Relaxed structures from a DFT study of Mg on C's site next to interstitial C in C (Fd-3m)

They can include metastable forms, forms that only their symmetry keeps from distorting, and reference structures, such as a clean host or a free molecule. Many lattices were held, and may come from another functional. Learned potentials proposed many of the starting structures, and made any amorphous part.

A supercell with the defect (96 C and 1 Mg atoms, charge -2), relaxed in r2SCAN:
97
Lattice="-7.1196 3.5598 3.5598 -7.1196 -5.3397 1.7799 0 1.7799 8.8994" pbc="T T T"
C -4.003 -2.224 1.332
C -2.221 -0.444 1.346
C -4.806 0.505 2.053
C -4.895 -3.11 2.221
C -3.144 -1.34 2.242
C -1.343 0.451 2.24
C -5.708 1.348 2.874
C -5.865 -2.195 3.049
C -7.57 -4.006 3.11
C -4.041 -0.361 3.056
C -2.225 1.35 3.11
C -6.421 0.197 3.398
C -5.379 -0.848 3.699
C -10.218 -3.108 3.976
C -6.689 -3.107 4.003
C -8.407 -1.301 3.973
C -3.128 0.465 4.007
C -4.929 2.174 3.983
C -8.429 2.207 4.052
Mg -4.242 -2.006 4.693
C -6.673 0.522 4.661
C -11.114 -2.247 4.872
C -7.545 -2.205 4.897
C -9.32 -0.428 4.889
C -2.22 -0.409 4.924
C -4.02 1.319 4.906
C -5.808 3.093 4.9
C -7.621 1.407 5.085
C -5.798 -0.422 5.191
C -10.236 -1.366 5.744
C -8.453 -3.1 5.78
C -13.795 -1.346 5.791
C -1.32 0.482 5.766
C -3.122 2.222 5.783
C -6.668 -1.393 5.893
C -3.031 -1.193 5.887
C -4.83 0.443 5.911
C -8.502 0.475 5.851
C -6.709 2.284 5.879
C -11.11 -0.48 6.643
C -7.553 -3.979 6.684
C -5.804 -2.286 6.745
C -9.345 -2.232 6.668
C -7.584 -0.463 6.728
C -9.388 1.303 6.71
C -2.211 1.34 6.682
C -5.773 1.357 6.737
C -7.592 3.144 6.736
C -3.927 -0.411 6.763
C -10.187 0.31 7.474
C -6.686 -3.123 7.603
C -8.455 -1.366 7.589
C -12.025 -1.349 7.554
C -4.879 -1.348 7.586
C -6.681 0.44 7.588
C -3.075 0.466 7.624
C -8.494 2.226 7.587
C -4.887 2.236 7.585
C -6.708 4.011 7.577
C -11.127 -2.225 8.449
C -9.365 -0.467 8.426
C -5.775 -0.464 8.448
C -7.586 1.333 8.447
C -5.78 3.129 8.449
C -7.562 -2.264 8.46
C -12.931 -0.462 8.474
C -3.971 1.347 8.465
C -6.682 -1.373 9.315
C -10.245 -1.334 9.334
C -8.496 0.436 9.305
C -4.881 0.435 9.313
C -6.681 2.229 9.309
C -3.081 2.232 9.324
C -8.448 -3.126 9.353
C -12.146 0.338 9.457
C -7.595 -0.498 10.138
C -5.768 1.322 10.135
C -9.333 -2.235 10.216
C -5.785 -2.233 10.235
C -11.145 -0.445 10.224
C -9.361 1.363 10.207
C -7.565 3.13 10.195
C -3.94 3.136 10.154
C -6.74 0.361 10.945
C -11.992 -1.331 11.112
C -8.459 -1.344 11.099
C -10.239 0.457 11.106
C -8.454 2.215 11.074
C -6.665 4.017 11.069
C -7.569 1.265 11.781
C -12.898 -0.437 12.002
C -9.327 -0.43 11.993
C -11.111 1.332 12.023
C -9.302 3.106 12.043
C -7.546 4.872 12.026
C -12.008 0.438 12.907
C -10.218 2.223 12.912

A supercell with the defect (96 C and 1 Mg atoms, charge -2), relaxed in HSE06:
97
Lattice="-7.1196 3.5598 3.5598 -7.1196 -5.3397 1.7799 0 1.7799 8.8994" pbc="T T T"
C -4.003 -2.225 1.331
C -2.222 -0.443 1.346
C -4.806 0.503 2.053
C -4.895 -3.11 2.221
C -3.143 -1.34 2.241
C -1.343 0.451 2.24
C -5.706 1.349 2.874
C -5.865 -2.195 3.048
C -7.571 -4.006 3.11
C -4.041 -0.36 3.056
C -2.226 1.35 3.11
C -6.42 0.196 3.396
C -5.38 -0.847 3.699
C -10.218 -3.108 3.976
C -6.689 -3.108 4.003
C -8.407 -1.302 3.972
C -3.127 0.465 4.006
C -4.929 2.174 3.98
C -8.429 2.207 4.052
Mg -4.238 -2.01 4.7
C -6.669 0.523 4.662
C -11.116 -2.248 4.872
C -7.546 -2.205 4.898
C -9.319 -0.428 4.888
C -2.218 -0.406 4.923
C -4.02 1.319 4.906
C -5.809 3.092 4.9
C -7.622 1.408 5.085
C -5.795 -0.425 5.19
C -10.236 -1.366 5.744
C -8.453 -3.1 5.78
C -13.796 -1.346 5.79
C -8.5 0.475 5.85
C -1.32 0.483 5.765
C -3.122 2.222 5.783
C -6.669 -1.394 5.893
C -3.027 -1.189 5.89
C -4.829 0.443 5.91
C -6.708 2.283 5.878
C -11.111 -0.482 6.64
C -7.553 -3.978 6.684
C -5.806 -2.285 6.747
C -9.346 -2.231 6.668
C -7.583 -0.462 6.725
C -9.386 1.305 6.708
C -2.212 1.34 6.682
C -5.773 1.356 6.735
C -7.592 3.143 6.735
C -3.928 -0.409 6.765
C -10.184 0.309 7.47
C -6.686 -3.123 7.603
C -8.455 -1.366 7.589
C -12.025 -1.349 7.553
C -4.879 -1.348 7.586
C -6.681 0.44 7.587
C -3.075 0.467 7.625
C -8.493 2.226 7.586
C -4.886 2.237 7.585
C -6.708 4.01 7.577
C -11.128 -2.225 8.449
C -9.364 -0.468 8.426
C -5.776 -0.464 8.448
C -7.585 1.333 8.447
C -5.78 3.129 8.449
C -7.563 -2.263 8.461
C -12.933 -0.464 8.473
C -3.972 1.348 8.466
C -6.682 -1.372 9.315
C -10.245 -1.334 9.334
C -8.495 0.436 9.305
C -4.881 0.435 9.313
C -6.681 2.229 9.31
C -3.081 2.232 9.325
C -8.448 -3.125 9.353
C -12.151 0.335 9.461
C -7.596 -0.498 10.138
C -5.768 1.322 10.138
C -9.334 -2.235 10.216
C -5.786 -2.233 10.234
C -11.144 -0.446 10.226
C -9.359 1.362 10.208
C -7.565 3.129 10.195
C -3.94 3.136 10.155
C -6.738 0.362 10.947
C -11.992 -1.331 11.113
C -8.459 -1.344 11.099
C -10.239 0.456 11.106
C -8.455 2.216 11.075
C -6.665 4.017 11.069
C -7.569 1.264 11.783
C -12.898 -0.437 12.002
C -9.327 -0.43 11.994
C -11.111 1.332 12.023
C -9.302 3.107 12.042
C -7.547 4.872 12.026
C -12.009 0.438 12.906
C -10.218 2.223 12.911

A supercell with the defect (96 C and 1 Mg atoms, charge -2), relaxed in PBEsol:
97
Lattice="-7.1196 3.5598 3.5598 -7.1196 -5.3397 1.7799 0 1.7799 8.8994" pbc="T T T"
C -4.003 -2.225 1.332
C -2.222 -0.443 1.346
C -4.806 0.503 2.051
C -4.895 -3.111 2.221
C -3.144 -1.34 2.242
C -1.343 0.451 2.24
C -5.706 1.351 2.874
C -5.863 -2.197 3.049
C -7.57 -4.007 3.11
C -4.04 -0.362 3.056
C -2.226 1.35 3.11
C -6.421 0.195 3.392
C -5.378 -0.849 3.695
C -10.218 -3.108 3.976
C -6.688 -3.108 4.003
C -8.407 -1.302 3.974
C -3.128 0.464 4.007
C -4.933 2.171 3.984
C -8.431 2.209 4.052
Mg -4.238 -2.01 4.698
C -6.661 0.537 4.663
C -11.114 -2.249 4.871
C -7.546 -2.206 4.897
C -9.32 -0.43 4.889
C -2.219 -0.407 4.923
C -4.021 1.318 4.906
C -5.809 3.091 4.9
C -7.627 1.413 5.084
C -5.792 -0.427 5.188
C -10.236 -1.367 5.743
C -8.453 -3.1 5.78
C -13.796 -1.346 5.79
C -8.501 0.472 5.849
C -1.32 0.483 5.766
C -3.123 2.222 5.783
C -6.67 -1.394 5.89
C -3.026 -1.188 5.892
C -4.829 0.444 5.91
C -6.708 2.285 5.879
C -11.112 -0.482 6.641
C -7.552 -3.977 6.684
C -5.803 -2.284 6.745
C -9.346 -2.232 6.668
C -7.584 -0.462 6.725
C -9.388 1.305 6.71
C -2.212 1.341 6.682
C -5.774 1.356 6.736
C -7.594 3.144 6.737
C -3.927 -0.41 6.766
C -10.184 0.305 7.469
C -6.686 -3.123 7.603
C -8.454 -1.367 7.588
C -12.026 -1.349 7.553
C -4.879 -1.348 7.585
C -6.682 0.44 7.587
C -3.075 0.468 7.626
C -8.495 2.226 7.587
C -4.887 2.237 7.586
C -6.708 4.011 7.578
C -11.128 -2.224 8.449
C -9.364 -0.468 8.426
C -5.776 -0.464 8.448
C -7.586 1.333 8.447
C -5.78 3.129 8.45
C -7.562 -2.264 8.46
C -12.932 -0.463 8.472
C -3.972 1.349 8.466
C -6.681 -1.373 9.314
C -10.244 -1.335 9.334
C -8.496 0.436 9.305
C -4.881 0.435 9.313
C -6.682 2.229 9.31
C -3.08 2.232 9.324
C -8.449 -3.125 9.353
C -12.151 0.333 9.462
C -7.596 -0.499 10.137
C -5.768 1.323 10.138
C -9.333 -2.235 10.216
C -5.785 -2.233 10.234
C -11.142 -0.446 10.225
C -9.36 1.361 10.208
C -7.566 3.13 10.196
C -3.938 3.138 10.154
C -6.738 0.361 10.945
C -11.992 -1.331 11.112
C -8.459 -1.344 11.099
C -10.238 0.456 11.106
C -8.456 2.217 11.076
C -6.667 4.019 11.069
C -7.573 1.262 11.785
C -12.897 -0.436 12.002
C -9.326 -0.431 11.994
C -11.111 1.332 12.023
C -9.302 3.107 12.043
C -7.547 4.872 12.026
C -12.008 0.437 12.907
C -10.218 2.224 12.912

A supercell with the defect (96 C and 1 Mg atoms, charge -2), relaxed in RPBE:
97
Lattice="-7.1196 3.5598 3.5598 -7.1196 -5.3397 1.7799 0 1.7799 8.8994" pbc="T T T"
C -4.003 -2.225 1.332
C -2.222 -0.443 1.346
C -4.806 0.503 2.051
C -4.895 -3.111 2.222
C -3.143 -1.34 2.242
C -1.343 0.451 2.24
C -5.707 1.351 2.873
C -5.863 -2.197 3.049
C -7.57 -4.007 3.11
C -4.04 -0.362 3.056
C -2.226 1.35 3.11
C -6.422 0.196 3.393
C -5.378 -0.849 3.695
C -10.218 -3.108 3.977
C -6.688 -3.108 4.003
C -8.409 -1.303 3.974
C -3.128 0.464 4.007
C -4.934 2.171 3.985
C -8.431 2.208 4.052
Mg -4.239 -2.008 4.695
C -6.65 0.546 4.663
C -11.114 -2.248 4.872
C -7.546 -2.206 4.897
C -9.321 -0.43 4.889
C -2.22 -0.409 4.923
C -4.021 1.318 4.906
C -5.809 3.091 4.9
C -7.626 1.412 5.084
C -5.792 -0.426 5.188
C -10.236 -1.367 5.743
C -8.454 -3.101 5.78
C -13.796 -1.346 5.79
C -8.501 0.471 5.848
C -1.321 0.482 5.766
C -3.123 2.222 5.783
C -6.671 -1.394 5.889
C -3.028 -1.191 5.89
C -4.828 0.443 5.911
C -6.708 2.284 5.879
C -11.112 -0.481 6.642
C -7.553 -3.978 6.684
C -5.802 -2.284 6.744
C -9.346 -2.232 6.668
C -7.584 -0.463 6.724
C -9.388 1.304 6.709
C -2.213 1.34 6.682
C -5.774 1.356 6.736
C -7.594 3.144 6.738
C -3.927 -0.411 6.766
C -10.185 0.307 7.472
C -6.686 -3.123 7.602
C -8.455 -1.367 7.588
C -12.026 -1.349 7.554
C -4.879 -1.348 7.585
C -6.681 0.44 7.587
C -3.074 0.467 7.626
C -8.495 2.226 7.587
C -4.887 2.237 7.586
C -6.708 4.011 7.578
C -11.128 -2.225 8.449
C -9.364 -0.468 8.426
C -5.776 -0.464 8.448
C -7.586 1.333 8.447
C -5.78 3.129 8.45
C -7.562 -2.263 8.46
C -12.931 -0.463 8.473
C -3.972 1.348 8.466
C -6.681 -1.373 9.315
C -10.244 -1.335 9.334
C -8.496 0.436 9.306
C -4.881 0.434 9.313
C -6.682 2.229 9.31
C -3.08 2.232 9.324
C -8.448 -3.126 9.353
C -12.148 0.335 9.459
C -7.596 -0.498 10.138
C -5.769 1.323 10.138
C -9.333 -2.235 10.216
C -5.785 -2.233 10.234
C -11.142 -0.445 10.224
C -9.361 1.36 10.207
C -7.566 3.13 10.196
C -3.938 3.138 10.154
C -6.739 0.361 10.947
C -11.992 -1.33 11.112
C -8.459 -1.344 11.1
C -10.238 0.456 11.106
C -8.457 2.217 11.076
C -6.667 4.019 11.069
C -7.575 1.262 11.788
C -12.897 -0.436 12.001
C -9.326 -0.431 11.994
C -11.111 1.332 12.023
C -9.303 3.107 12.043
C -7.547 4.872 12.026
C -12.008 0.437 12.907
C -10.218 2.223 12.912
